r²SCAN+rVV10 gives the (110) surface of Tl2CS3 (C2/c) (ending in Tl over S, from the bulk band edges) an ionisation energy of 4.91 eV.

r²SCAN with HSE06 band edges gives a vacancy on the gallium sublattice in CdGaON (Pca2₁) (host decomposition products as atomic reservoirs) a defect formation energy E^f for a mid-gap Fermi level of 4.02 eV.

r²SCAN+rVV10 gives the (021) surface plane of TiTe₅ (Cmcm) (terminated by half a layer of Te over half a layer of Te and Te) a mean tensile surface stress (τ11 + τ22)/2 of 0.2 N/m.

r2SCAN predicts that NbRu (P4/mmm) has a ΔHf of -0.23 eV atom⁻¹.